Computed values

Calculations on a neutral K vacancy in KFe2As2 (I4/mmm) (25-atom cell, from the pure elements) with SevenNet-0 (machine-learned potential) yield a defect formation energy of 1.27 eV. With PBE, we obtain for neutral interstitial Li (Li_{i}) in Sr5CdO6 (Pmmm, no. 47) (24-atom cell, from the pure elements) (remark: doubtful: it includes the strain energy of another functional's geometry) a defect formation energy of 1.40 eV. Calculations on a neutral missing O atom (v_{O}) in MnAl2O4 spinel (Fd-3m, no. 227) (56-atom cell, from the pure elements) with r2SCAN yield a defect formation energy of 6.43 eV. With optB86b-vdW, we obtain for a neutral Ge-on-Si antisite defect (Ge_{Si}) (site 4 of 4) in GeSi2 (P-1, no. 2) (24-atom cell, Ge-rich) (remark: doubtful: it includes the strain energy of another functional's geometry) a defect formation energy of 0.07 eV.